Calculated properties

At the r2SCAN level, Y6MoO12 (space group R-3) shows a strongest infrared line of 315 cm-1, a strongest infrared line's intensity of 4363 km/mol, a total infrared intensity of 21817 km/mol and a highest polar longitudinal frequency of 695 cm-1.

According to r2SCAN+rVV10 and r2SCAN, BiTeSe (space group C2/m) has a strongest infrared line of 57 cm-1, a strongest infrared line's intensity of 431 km/mol, a total infrared intensity of 837 km/mol and a highest polar longitudinal frequency of 179 cm-1.

At the r2SCAN+rVV10 and r2SCAN level, BaAg2SiSe2S2 (space group C2) shows a strongest infrared line of 474 cm-1, a strongest infrared line's intensity of 530 km/mol, a total infrared intensity of 2138 km/mol and a highest polar longitudinal frequency of 534 cm-1.

According to r2SCAN, NaBiF6 (space group R-3) has a strongest infrared line of 550 cm-1, a strongest infrared line's intensity of 435 km/mol, a total infrared intensity of 1115 km/mol and a highest polar longitudinal frequency of 598 cm-1.